DFT results

| compound | space group | case | theory | remark | E_form [eV] |
|---|---|---|---|---|---|
| Sr2AuGa4Ge3 | #115 | neutral strontium interstitial, 40 atoms per supercell, pure elements as reference | PET-OMat-S (machine-learned potential) | - | 1.71 |
| ZrNbCGe | #164 | neutral germanium on the niobium site, 32 atoms per supercell, pure elements as reference | r²SCAN-L | doubtful: it includes the strain energy of another functional's geometry | 4.48 |
| VW2Si6 | #21 | neutral carbon interstitial, 36 atoms per supercell, pure elements as reference | r2SCAN meta-GGA | - | 4.46 |
| MnFeGa | I4mm | neutral Mn-on-Ga antisite, 27-atom cell, from the pure elements | PET-OMat-S (machine-learned potential) | - | 0.22 |
| Si4C3Ge | Amm2 | neutral Si vacancy (next to 2 C), 32-atom cell, from the pure elements | r2SCAN meta-GGA | doubtful | -0.26 |
| Sc8C3N | #166 | neutral carbon vacancy, 24 atoms per supercell, pure elements as reference | r²SCAN+rVV10 | doubtful: it includes the strain energy of another functional's geometry | 2.41 |
| NaInSb | #1 | neutral indium vacancy (9-fold site), 36 atoms per supercell, pure elements as reference | DFT (PBEsol) | doubtful | 0.97 |
| Mg4Zn3 | #148 | neutral magnesium vacancy (next to 2 Mg and 6 Zn), supercell of 28 atoms, under zinc-rich conditions | r2SCAN meta-GGA | - | 0.13 |
| GdAl2Si2 | P-3m1 | neutral Al vacancy, 30-atom cell, from the pure elements | HSE06 hybrid DFT | doubtful: it includes the strain energy of another functional's geometry | 1.02 |
| Sn3GeSi10 | #8 | neutral germanium on the silicon site (site 2 of 10), 42 atoms per supercell, pure elements as reference | HSE06 hybrid DFT | doubtful: it includes the strain energy of another functional's geometry | -0.07 |
| InAl4P4Sb | #160 | neutral phosphorus vacancy (site 1 of 4), 40 atoms per supercell, pure elements as reference | DFT (PBEsol) | - | 2.16 |
| Pt7Ge | #225 | neutral germanium on the platinum site (next to 12 Pt), supercell of 32 atoms, under platinum-rich conditions | DFT (PBEsol) | - | 0.65 |
| ZrAuCu4 | F-43m | neutral Cu vacancy, 24-atom cell, from the pure elements | r2SCAN meta-GGA | - | 0.98 |
| perovskite potassium vanadium trifluoride | - | neutral vanadium vacancy, 40 atoms per supercell, pure elements as reference | r2SCAN meta-GGA | not the ground state; doubtful: the run may have ended in a false, metastable or unconverged electronic or spin state | 0.96 |
| PtCu3Zn4 | #51 | neutral zinc on the platinum site, 32 atoms per supercell, pure elements as reference | MACE-MPA-0 (machine-learned potential) | - | 1.15 |
| CaAuAgIn | F-43m | neutral Ag-on-In antisite, 32-atom cell, from the pure elements | PET-OMat-S (machine-learned potential) | - | 0.43 |
| Ti2WMoS8 | #25 | neutral sulfur vacancy (next to 2 Ti and 1 W), 24 atoms per supercell, pure elements as reference | DFT-LDA | doubtful: it includes the strain energy of another functional's geometry | 2.06 |
| AgRhF4 | #15 | neutral silver vacancy, 24 atoms per supercell, pure elements as reference | WC | doubtful: it includes the strain energy of another functional's geometry | 0.60 |
| YPd2Al | #194 | neutral yttrium on the palladium site, 32 atoms per supercell, pure elements as reference | rMS-RPBEl | doubtful: it includes the strain energy of another functional's geometry | 2.96 |
| In2Ga2S3Te | #156 | neutral tellurium on the sulfur site (site 3 of 3), 32 atoms per supercell, pure elements as reference | r²SCAN+D3(BJ) | - | 0.55 |
| La6Ge2AsTe3 | #2 | neutral lanthanum vacancy (next to 2 As, 1 Ge and 3 Te), 36 atoms per supercell, pure elements as reference | PET-OMAD-S (machine-learned potential) | - | 3.22 |
| TiNi6Ge | #123 | neutral nickel vacancy (next to 4 Ge and 8 Ni), 32 atoms per supercell, pure elements as reference | DFT-LDA | doubtful: it includes the strain energy of another functional's geometry | 1.45 |
| Ba3LaRu2O9 | #194 | neutral ruthenium interstitial, 30 atoms per supercell, pure elements as reference | r2SCAN meta-GGA | - | 3.00 |
| ScIn2CrS6 | #146 | neutral chromium on the scandium site, 40 atoms per supercell, pure elements as reference | r²SCAN+rVV10 | - | 3.12 |